DFT results

* SrPdGaSi2 (I-4m2): r2SCAN meta-GGA avg. Bader vol. (Sr) 17.4 Å^3, avg. Bader vol. (Pd) 20.9 Å^3, avg. Bader vol. (Ga) 16.5 Å^3, avg. Bader vol. (Si) 19.3 Å^3
* RbMnHP3O10 (C2/c): r2SCAN+U effective mass of holes at 6° to the c-axis 2.8 m_0, mh* (∥ b) 3.2 m_0, hole effective mass at 6° from the normal to the bc plane 26 m_0